Formula, Symmetry, Case, Functional, Formation energy from the elements [eV per atom], measured
Al2Ca2Ge2Te, P6_3/mmc, -, DFT (r2SCAN), -0.86, -
Ga2AuHf, P4/mmm, -, DFT (r2SCAN), -0.46, -
Sr2MgN2, I4/m, -, r2SCAN+rVV10, -0.73, -
YCu2ScSe4, P3m1, -, hybrid DFT (HSE06), -1.38, -
TaIrTi6Sr16O32, P4/mmm, -, r2SCANh, -3.23, -
Mo3As, P4/nmm, -, DFT (r2SCAN), -0.04, -
Cu2Ce8PbO20, I4_1/a, -, DFT (r2SCAN), -3.00, -
yttrium carbodiimide (Y2(CN2)3), R-3c, -, DFT (r2SCAN), -0.93, -
Ni11Pt20Cu4Au4Zn3, Cmmm, -, DFT (r2SCAN), -0.19, -
ErOF, R-3m, -, DFT (r2SCAN), -4.28, -
Be2VC2, P-3m1, -, DFT (r2SCAN), -0.33, -
HgCu2GeTeSe3, Cm, -, r2SCAN+rVV10, -0.24, -
Er5Ni2Ru4Sn4Si4Te2, I4/mmm, -, DFT (r2SCAN), -0.88, -
Ga3Si4S3, P-3m1, -, r2SCAN+rVV10, -0.43, -
SrLaAlTiO6, F-43m, -, DFT (r2SCAN), -3.52, -
AlFe3Sb, I4/m, -, DFT (r2SCAN), -0.05, -
Bi2Li2RbSbTe3Se3, R3m, non-spin-polarized, r2SCAN+rVV10, -0.67, -
Ag2Mg4Ba3, I4/mcm, -, r2SCAN+rVV10, 0.04, -
HgC12F23, P-1, -, rev-vdW-DF2, -1.13, -
Y6ZnS4, Cmcm, -, DFT (r2SCAN), -1.75, -
Ru4TiSr2Ba4CsO18, P-3m1, -, r2SCAN+rVV10, -2.33, -
AlAgCa3As2Se2, P2_1/c, -, hybrid DFT (HSE06), -1.40, -
Ta2TiMgN4, P-3m1, -, DFT (r2SCAN), -1.50, -
Ba3Pd2, P63/mmc, -, DFT (r2SCAN), -0.47, -
ScYLaSrO5Cl, P4/nmm, -, r2SCAN+rVV10, -3.61, -
YCsSiS4, P2_12_12_1, -, DFT (r2SCAN), -1.68, -
rhombohedral germanium selenide, -, -, r2SCAN+rVV10, -0.19, "GeSe (Pnma): formation enthalpy -50.3 kJ/mol, or -0.261 eV/atom (298.15 K, fluorine combustion calorimetry)"
NiPrSiN, P4/nmm, -, DFT (r2SCAN), -1.15, -
CsThIr3Si3, P4/nmm, -, r2SCAN+rVV10, -0.89, -
Sc3In3Se4S2, P-3m1, -, r2SCAN+rVV10, -1.41, -
Cu3Gd11CeSrO24, P1, -, hybrid DFT (HSE06), -2.89, -
LaIn5(BO3)6, P-3, -, DFT (r2SCAN), -2.45, -